DFT results

Calculations on BaEu<sub>2</sub>ZnO<sub>5</sub> (Pnma, orthorhombic) with r2SCAN meta-GGA yield a vibrational free energy F<sub>vib</sub> at T = 50 K of 46 meV atom⁻¹, a vibrational free energy F<sub>vib</sub> at T = 100 K of 44 meV atom⁻¹, a vibrational free energy F<sub>vib</sub> at T = 200 K of 30 meV atom⁻¹, a vibrational free energy F<sub>vib</sub> at T = 298 K of 7 meV atom⁻¹, a vibrational free energy F<sub>vib</sub> at T = 600 K of -104 meV atom⁻¹ and a vibrational free energy F<sub>vib</sub> at T = 1000 K of -309 meV atom⁻¹.
With r2SCAN meta-GGA, we obtain for AgZn<sub>2</sub>GaS<sub>4</sub> (I-42m, tetragonal) a vibrational free energy F<sub>vib</sub> at T = 50 K of 37 meV atom⁻¹, a vibrational free energy F<sub>vib</sub> at T = 100 K of 33 meV atom⁻¹, a vibrational free energy F<sub>vib</sub> at T = 200 K of 15 meV atom⁻¹, a vibrational free energy F<sub>vib</sub> at T = 298 K of -12 meV atom⁻¹, a vibrational free energy F<sub>vib</sub> at T = 600 K of -140 meV atom⁻¹ and a vibrational free energy F<sub>vib</sub> at T = 1000 K of -367 meV atom⁻¹.